Simulation summary

crystal & space group & theory & remark & energy of mixing from Mo4CoPtNi2 and Mo4MnPtNi2 in the P4/mmm structure [meV/atom] \\
\hline
Mo$_{8}$MnCoPt$_{2}$Ni$_{4}$ & #139 & PBE+rVV10L & doubtful: it includes the strain energy of another functional's geometry & -2.903 \\